First-principles data

cubic CoFeGaGe in F-43m; r²SCAN; total magnetic moment per atom 0.00 μB/atom
trigonal BC₂Re₅ in P3m1; r²SCAN; volume 11.3 Å³ per atom
orthorhombic Co₅Pt₂V in Pmmn; r²SCAN; total magnetic moment per atom 0.93 μB/atom
rhombohedral Cl₁₁N₃P₄ in R3; r2SCAN+D4; volumetric mass density 1.98 g/cm3
Ca3Co2Ni7 in R-3m, double counting: fixed, kelvin: 600; PBEsol+DMFT at 600 K with a fixed double counting, paramagnetic; DMFT gap in the paramagnetic phase 0.0 eV; effective mass enhancement from dynamical mean-field theory 2.5; DMFT electronic specific heat coefficient per formula unit 130.6 mJ/(mol K²); maximum persistent local magnetic moment along one axis in the paramagnetic state (DMFT) 1.1 μB; maximum DMFT instantaneous local moment √⟨m_z²⟩ 1.64 μB
LuIrZnSn in F-43m; r²SCAN; total magnetic moment per atom 0.00 μB/atom
UNb2O7 in Cmcm; r²SCAN; formation enthalpy -3.13 eV per atom
Li7NiN2 in P3m1; r²SCAN; formation enthalpy -0.22 eV per atom
olivine lithium magnesium phosphate; r2SCAN0; total magnetic moment per atom 0.00 μB/atom
monoclinic CsSnBr₃ (cesium tin bromide) in C2/m; r2SCAN+rVV10 (remark: the crystal is unstable); energy required to release solid Br 1.29 eV per atom
(H3O)YF4 in Cc; PBE; volumetric mass density 3.22 g/cm3; formation energy with respect to competing phases 65 meV atom⁻¹; cohesive energy (E_coh) 4.57 eV per atom
orthorhombic KAsO₂ (potassium arsenite) in Ibam; HSE06 under pressure (with r2SCAN's cells and pressures); HSE06 volume deformation potential of the minimum direct band gap 2.21 eV